First-principles data

compound; space group; system; method; highest spin magnetic moment among all atomic sites [μ_B]
AcYTl2Se4; P2/m; Hg substituting for Tl (site 1 of 2), 1 in 8; MVS; 0.375
TlNiO3; Pnma; (001)-oriented surface, 7.8 Å film; HISS; 1.069